* Cd₆S₂Te₃Se (P1): HISS calculated direct band gap 1.834 eV, orientationally averaged effective hole mass (harmonic average) 0.333 m₀
* Li₂MgI₄ (Cmmm): PET-OMAD-S+D3(BJ) (machine-learned potential) G_VRH 15.80 GPa, VRH Young's modulus 38.59 GPa, Poisson's ratio (Voigt–Reuss–Hill average) 0.221, longitudinal sound velocity vl (polycrystalline) 3.032 km s⁻¹, transverse acoustic velocity vT in polycrystalline form 1.815 km s⁻¹, θD^el 199.3 K
* Rb₆ICl₅ (P6̄2m): r²SCAN+rVV10 (remark: doubtful) orientationally averaged effective hole mass (harmonic average) 3.349 m₀
* ordered Ta₀.₅Nb₀.₅N (P6̄): PBEsol (remark: without LO-TO splitting) top zone-centre optical mode 705 cm⁻¹
* BaCu₂SiS₃Se (P1), on the lattice of BaCu2GeS3Se: r2SCAN mean nearest-neighbour distance 2.340 angstrom, average of the 4 shortest interatomic distances from the Si site 2.186 angstrom
* BaSiP₂O₈ (C2/m), -3% uniaxial strain along [010], other dimensions held: r2SCAN static dielectric constant ε0 7
* BaSc₃Al₈ (P3m1): PBEsol bulk modulus B0 72 GPa
* BaZn₂Sb (P4mm): HISS calculated band gap 0.0 eV
* BeMg3STe3 (R3m): PET-OMat-S (machine-learned potential) (remark: without LO-TO splitting) top zone-centre optical mode 422 cm⁻¹
* WMn2Si (Fm-3m): HSE06 (remark: doubtful: it includes the strain energy of another functional's geometry) formation energy 0.4 eV atom⁻¹
* CdHg₂Zn₃Te₆ (P3m1): PBEsol (remark: doubtful) κL along the c axis at 300 K 0.859 W/m-K
* tetragonal PtS, +0.75% shear strain between [110] and [001]: PET-MAD-S 1.6 (machine-learned potential) (remark: without LO-TO splitting) top zone-centre optical mode 477 cm⁻¹